Formula  Space group  System  Method  Electronic density of states near the Fermi level (within about 0.2 eV) [states/eV per atom]
zirconium molybdenum ruthenium nitride (ZrMoRu2N2)  P4mm  at 8 GPa  PBEsol  0.757